DFT results

1. gaseous Ir(CO)3⁺, singlet, cation of: tricarbonyliridium: ωB97X-D3(BJ) min. Ir-C distance (centre to ligand) 1.832 angstrom, longest center-to-ligand Ir–C distance 1.981 angstrom, minimum C-Ir-C angle 90 °, largest carbon–iridium–carbon bond angle 180 °
2. gaseous IrCp(CNMe), name: (cyclopentadienyl)(methyl isocyanide)iridium: ωB97X-D3(BJ) (remark: a ground state's spin is unsure) min. Ir-C distance (centre to ligand) 1.908 angstrom, longest center-to-ligand Ir–C distance 2.273 angstrom, C–Ir–Cp bond angle 142 °
3. gaseous IrCp(PH3)⁻, doublet, anion of: (cyclopentadienyl)(phosphine)iridium: ωB97X-D3(BJ) min. Ir-C distance (centre to ligand) 2.284 angstrom, longest center-to-ligand Ir–C distance 2.325 angstrom, distance between the iridium and phosphorus atoms 2.131 angstrom, Cp(centroid)–Ir–P angle 154 °
4. gaseous Ir(C2H4)(CO), name: carbonyl(ethylene)iridium: ωB97X-D3(BJ) min. Ir-C distance (centre to ligand) 1.886 angstrom, longest center-to-ligand Ir–C distance 2.192 angstrom, C-Ir-C2H4 angle 165 degrees
5. gaseous Ir(allyl)(CO)2, name: (allyl)dicarbonyliridium: ωB97X-D3(BJ) min. Ir-C distance (centre to ligand) 1.883 angstrom, longest center-to-ligand Ir–C distance 2.192 angstrom, carbon–iridium–carbon angle 96 °, C-Ir-allyl angle 132 degrees
6. gaseous Ir(MeCp)(C2H4)2: PBE0-D3(BJ) shortest Ir-C distance, centre to ligand 2.100 angstrom, longest iridium-carbon distance from centre to ligand 2.273 angstrom, IAO net atomic charge on the central iridium atom 0.87 e, QTAIM charge on the central Ir 0.60 e
7. gaseous Ir(EtCp)(CO)⁺, doublet, cation of: carbonyl(ethylcyclopentadienyl)iridium: ωB97X-D3(BJ) min. Ir-C distance (centre to ligand) 1.921 angstrom, longest center-to-ligand Ir–C distance 2.248 angstrom, C-Ir-EtCp angle 133 degrees